Computed values

Task: estimate the r2SCAN result for orthorhombic Mg2Ni3GaO8 (space group No. 44).
Answer: ΔEf -1.78 eV per atom

Task: estimate the r2SCAN+rVV10 result for CoMnMoO6 (space group P-421m).
Answer: ΔEf -1.89 eV per atom

Task: estimate the r2SCAN+U result for cubic K2CrCl6 (space group No. 225).
Answer: ΔEf -1.60 eV per atom

Task: estimate the HSE06 result for Lu3Ga3Al2O12 garnet.
Answer: ΔEf -2.95 eV per atom